| Formula | Space group | Case | Functional | Remark | Defect formation energy [eV] |
|---|---|---|---|---|---|
| Zr₂IBr₅ | Amm2 | neutral Br-site vacancy (site 2 of 3), vs. pure elements, 32 atoms/cell | r²SCAN+D3(BJ)+SOC | doubtful: it includes the strain energy of another functional's geometry | 4.16 |
| ICl | Cm | neutral Cl-site vacancy (1-fold site), 32-atom cell, I-rich growth conditions | DFT (LDA) | doubtful: it includes the strain energy of another functional's geometry | 0.24 |
| Mo₄S₅Te₃ | Pm | neutral Mo on the Te site (site 1 of 3), vs. pure elements, 24 atoms/cell | SevenNet-0+D3(BJ) (machine-learned potential) | - | 2.65 |
| Ru2Co3Al5 | P4/mmm | neutral Al-on-Co antisite (8-fold site), 40-atom cell, from the pure elements | DFT (r2SCAN) | doubtful | 0.72 |
| YMnCrSi₂ | I-4m2 | neutral Y on the Cr site, vs. pure elements, 25 atoms/cell | PET-OMat-S (machine-learned potential) | - | 1.68 |
| TaNbW₆ | P4/mmm | neutral Nb on the Ta site, vs. pure elements, 32 atoms/cell | r²SCAN+rVV10 | - | 0.11 |
| IrNi₃CuAl₅ | P4mm | neutral Ni-site vacancy (next to 8 Al), vs. pure elements, 40 atoms/cell | DFT (r2SCAN) | - | 1.20 |
| Cd₃HgTe₄ | Pmm2 | neutral Te-site vacancy (next to 2 Cd and 2 Hg), vs. pure elements, 32 atoms/cell | r²SCAN+SOC | doubtful: it includes the strain energy of another functional's geometry | 2.12 |
| Ga₄Al₂AsSb₅ | P1 | neutral Sb on the Al site (site 2 of 2), vs. pure elements, 36 atoms/cell | hybrid DFT (HSE06) | doubtful: it includes the strain energy of another functional's geometry | 2.33 |
| WMo₈Pt₃ | P2/m | neutral Pt on the Mo site (site 5 of 5), vs. pure elements, 24 atoms/cell | r²SCAN+SOC | doubtful: it includes the strain energy of another functional's geometry | -0.74 |
| AgMnSe₂ | P-3m1 | neutral Se-site vacancy, vs. pure elements, 36 atoms/cell | PET-OMat-S (machine-learned potential) | - | 1.08 |
| In₆AlSb₇ | R3 | neutral Sb-site vacancy (site 3 of 3), vs. pure elements, 42 atoms/cell | DFT (r2SCAN) | doubtful | 2.97 |
| Y2SiSe | P4/mmm | neutral Y vacancy (next to 2 Se and 4 Si), 32-atom cell, from the pure elements | DFT (PBEsol) | - | 5.05 |
| ZrNbCAs | P-3m1 | neutral As on the C site (next to 6 Zr), vs. pure elements, 32 atoms/cell | DFT (PBEsol) | - | 1.76 |
| LaFe₂Si | R3m | neutral Fe-site vacancy (site 2 of 2), vs. pure elements, 32 atoms/cell | r²SCAN+rVV10 | - | 0.92 |
| HfZrSe₃Te | P-3m1 | neutral Se-site vacancy (site 1 of 3), vs. pure elements, 36 atoms/cell | OFR2 | doubtful: it includes the strain energy of another functional's geometry | 3.75 |
| Ba2SiS4 | P21/m | neutral Si vacancy, 28-atom cell, from the pure elements | r²SCAN+D3(BJ)-ATM | - | 4.98 |
| V₅RuGa₂ | P-4m2 | neutral O interstitial, vs. pure elements, 32 atoms/cell | hybrid DFT (HSE06) | doubtful: it includes the strain energy of another functional's geometry | -2.47 |
| Rh₂Ni₅Al₇ | P2/m | neutral Ni on the Al site (site 4 of 4), vs. pure elements, 28 atoms/cell | hybrid DFT (HSE06) | doubtful: it includes the strain energy of another functional's geometry | 1.94 |
| NbRhSi | Pnma | neutral Si-on-Rh antisite, 24-atom cell, from the pure elements | DFT (PBEsol) | - | 1.70 |
| Pd2As | Cc | neutral Pd vacancy (next to 4 As and 8 Pd), 36-atom cell, As-rich | DFT (PBEsol) | - | 0.50 |
| NbAu₂ | I4/mmm | neutral Au-site vacancy, 27-atom cell, Nb-rich growth conditions | hybrid DFT (HSE06) | doubtful: it includes the strain energy of another functional's geometry | 1.64 |
| Sr₂GdRuO₆ | P2₁/c | neutral Gd on the Sr site, vs. pure elements, 40 atoms/cell | DFT (PBEsol) | not the ground state | -1.58 |
| Ti₃Fe | Cmcm | neutral Ti-site vacancy (15-fold site), 24-atom cell, Fe-rich growth conditions | DFT (r2SCAN) | - | 2.73 |
| Pt9Pd2Zn | P4/mmm | neutral Pt vacancy (site 3 of 4), 48-atom cell, from the pure elements | DFT (PBEsol) | - | 1.45 |
| Ba2TiSnO6 | Amm2 | neutral Ba interstitial, 30-atom cell, from the pure elements | hybrid DFT (HSE06) | doubtful: it includes the strain energy of another functional's geometry | 9.48 |
| Ru5Pt3 | Cmm2 | neutral Pt-on-Ru antisite (next to 5 Pt and 7 Ru), 32-atom cell, Ru-rich | hybrid DFT (HSE06) | doubtful: it includes the strain energy of another functional's geometry | -0.45 |
| Ti₃MnRh₂ | P4/mmm | neutral Ti on the Mn site, vs. pure elements, 24 atoms/cell | hybrid DFT (HSE06) | doubtful: it includes the strain energy of another functional's geometry | 0.35 |
| InGa₃Se₃S | R3m | neutral Ga on the Se site (site 1 of 3), vs. pure elements, 32 atoms/cell | DFT (LDA) | doubtful: it includes the strain energy of another functional's geometry | 2.81 |
| HfTaSe3Te | P3m1 | neutral Se vacancy (site 3 of 3), 24-atom cell, from the pure elements | r²SCAN+D3(BJ) | - | 3.75 |
| SrRuO₃ | C222₁ | neutral Sr-site vacancy (5-fold site), vs. pure elements, 40 atoms/cell | DFT (r2SCAN) | - | 6.41 |
| Zr₂Ir₃PtSi₄ | P-4m2 | neutral Zr-site vacancy, vs. pure elements, 30 atoms/cell | hybrid DFT (HSE06) | doubtful: it includes the strain energy of another functional's geometry | 4.08 |